Simulation summary

| formula | space group | system | theory | result |
|---|---|---|---|---|
| Ag2HgGeO2Te2 | #5 | - | DFT-r2SCAN | θD from the mean sound velocity 168.6 K |
| YNi4GaAl2 (10-10) surface | #166 | 3.5 Å slab | HSEsol | density of electronic states g(E) within roughly 0.2 eV on either side of the Fermi level 0.505 states/eV per atom |